PtTe5 in P2/m, +1.12% shear strain between [010] and [100] / hybrid DFT (HSE06) / calculated electronic band gap 0.00 eV
Ga4AlP4As in No. 119 / DFT (r2SCAN) / calculated electronic band gap 1.73 eV
Ir5Pt3 in P4/mmm / DFT (r2SCAN) / calculated electronic band gap 0.00 eV
InGaSe2 in No. 31, in the InGaS2 lattice / hybrid DFT (HSE06) / calculated electronic band gap 1.22 eV